formula & system & method & remark & bond length C-O [Å] & bond length C-Ni [Å] & height above the adsorbate-free surface's top heavy atom [Å] \\
\hline
clean (111) surface of iridium & C atom (in C3NiO3; bonded to O and Ni) of the adsorbed product of the step Ni(CO)4 → Ni(CO)3* + CO*, 0.98 nm⁻² coverage & r2SCAN+rVV10 & the product may have lower forms & 1.14 & 1.76 & 3.6 \\